First-principles data

When TlO(OH) in Pmn2<sub>1</sub>, no. 31 is calculated with DFT-r2SCAN, the calculated band gap is 0.37 eV.